Simulation summary

barium indium phosphide (BaInP), (100)-cut slab, about 8 Å thick (on the ordered crystal's own axes), with Sr for the outermost Ba
functional: hybrid DFT (HSE06)
calculated bandgap energy: 0.00 eV

(110) Rb2PdCl3I surface (space group Amm2), 6.2 Å film
functional: sX-LDA
calculated bandgap energy: 2.40 eV

ilmenite nickel titanate (space group R-3), Nb_Ti, 1 in 8
functional: r2SCAN+rVV10
remark: not the ground state
total magnetic moment per cell: 15 μ_B
highest spin magnetic moment among all atomic sites: 1.635 μ_B

Mg-Hf-Ni-Al compound MgHf2Ni4Al (space group P-3m1), (10-10) facet, 10.7 Å film
functional: r2SCAN+rVV10
electronic DOS in a window of about ±0.2 eV centered on the Fermi energy: 0.549 states/eV per atom

Sc-Ag-Sn compound ScAgSn (space group P63mc), Cd_Sn, 1 in 12
functional: BEEF-vdW
remark: doubtful: it includes the strain energy of another functional's geometry
substitutional energy: 1.10 eV

ordered Hf0.75Ti0.25S1.75Se0.25 (space group Cm)
functional: rVV10
calculated width of the largest electronic gap close to EF: 0.413 eV
calculated E_LUMO − E_HOMO: 0.413 eV

indium zirconium nitride (InZr5N4) (space group C2/m)
functional: BEEF-vdW
calculated bandgap energy: 0.00 eV

V-W compound VW (space group Fd-3m), (111) facet, 14.1 Å film
functional: hybrid DFT (HSE06)
remark: doubtful: it includes the strain energy of another functional's geometry
surface energy per unit area: 3.34 J/m2

Fe-Co-Al compound Fe5Co6Al (space group Immm)
functional: hybrid DFT (HSE06)
net magnetization: 2.08 Bohr magnetons per atom

(001) cobalt tellurite surface (space group Pnma), 7.9 Å film
functional: hybrid DFT (HSE06)
remark: not the ground state
ionization potential: 6.56 eV

ordered ZrCuGe0.5Si0.5P (space group P-4m2), P_Cu^{×} (site 2 of 2), 32-atom cell
functional: DFT (r2SCAN)
electronic DOS in a window of about ±0.4 eV centered on the Fermi energy: 0.253 states/eV per atom

CsK2Br3 (space group P-3m1), neutral Br vacancy (next to 3 Cs and 3 K), 24-atom cell
functional: AM05
remark: doubtful: the moment doesn't fit the electron count, so bands are partly filled on this k-mesh
total magnetic moment per cell: 0.889 μ_B
highest spin magnetic moment among all atomic sites: 0.124 μ_B

copper zinc gallium selenide (CuZn2GaSe4) (space group R3m), Va_Cu^{×}, 32-atom cell
functional: hybrid DFT (HSE06)
electronic DOS in a window of about ±0.4 eV centered on the Fermi energy: 0.134 states/eV per atom

C15 NbCo2 (space group Fd-3m), Lu_Nb, 1 in 8
functional: DFT (r2SCAN)
remark: doubtful: the cells may be in different spin or electronic states, so their differences needn't come from the stated change
a-axis lattice constant: 6.811 angstrom
average nearest-neighbor distance at the 16-coordinate dopant site: 2.892 angstrom
volume change per atom: 6.287 %

Ba8Sr3CaN4Bi4 (space group I4/mmm)
functional: DFT (r2SCAN)
Ba2SrNBi–Ba2CaNBi mixing energy (P4/mmm endmembers as reference): 0.217 meV atom⁻¹

ordered TiIn0.5Al0.5 (space group P4/mmm)
functional: DFT (r2SCAN)
a-axis lattice constant: 2.895 angstrom
lattice constant c: 8.352 angstrom

ordered AgGaS0.5Se1.5 (space group C2)
functional: SevenNet-l3i5 (machine-learned potential)
E_form: -0.47 eV atom⁻¹

Mn3FeCoPd2Ni (space group C2/m)
functional: DFT (PBEsol)
bulk elastic modulus: 169 GPa

Zr-Zn-Ga compound Zr4ZnGa (space group I422), Sn_Ga, 1 in 4
functional: OFR2
electronic DOS in a window of about ±0.4 eV centered on the Fermi energy: 1.216 states/eV per atom

BaCaCdPAs (space group Cmc21)
functional: DFT (PBEsol)
average volume per atom: 26.7 Å^3/atom

BaSrIn (space group F-43m)
functional: DFT (PBEsol)
calculated bandgap energy: 0.00 eV

BaWO4 (space group P21/m), (001) surface, 14.6 Å film
functional: DFT (PBEsol)
calculated bandgap energy: 2.55 eV

Zr8In4AlGa3 (space group I4/mmm)
functional: DFT (r2SCAN)
average volume per atom: 20.4 Å^3/atom

W-Rh compound WRh2 (space group I41/amd)
functional: r2SCAN+SOC
electronic DOS in a window of about ±0.4 eV centered on the Fermi energy: 0.728 states/eV per atom

half-Heusler YbPdBi
functional: v2-sregTM
electronic DOS in a window of about ±0.2 eV centered on the Fermi energy: 0.755 states/eV per atom
mean Fermi speed: 4.407 10⁵ m/s

CoTeMoO6 (space group P21212), nanosheet, 1 layer
functional: hybrid DFT (HSE06)
remark: not the ground state
electron affinity χ: 4.49 eV

La2TiZnBiAsO2 (space group I212121)
functional: DFT (r2SCAN)
average volume per atom: 20.9 Å^3/atom

monoclinic Ga2S3 (space group Cc), Hf substituting for Ga (site 2 of 2), 1 in 12
functional: DFT (PBEsol)
total magnetic moment per cell: 0.926 μ_B
highest spin magnetic moment among all atomic sites: 0.224 μ_B

(010) AuAsTe surface (space group Cm), 6.0 Å film
functional: DFT (r2SCAN)
ionization potential: 5.00 eV

ordered Sr0.75Ca0.25FeO3 (space group P4/mmm), Va_O^{×} (site 2 of 3), 40-atom cell, from the pure elements
functional: DFT (r2SCAN)
defect formation energy: 1.77 eV

Ag2HgGeTeS3 (space group P1)
functional: DFT (PBEsol)
remark: doubtful: the gap is so narrow that the bands may be inverted
effective mass of electrons: 0.07 m0

cesium potassium indium bromide (Cs2KInBr4) (space group I4/mmm)
functional: hybrid DFT (HSE06)
crystal density: 3.485 g/cm³
mean nearest-neighbour distance: 3.518 angstrom
a-axis lattice constant: 7.062 angstrom
lattice constant c: 14.13 angstrom
average distance d_avg from K to the 6 nearest atoms: 3.543 angstrom
average distance d_avg from Cs to the 6 nearest atoms: 3.531 angstrom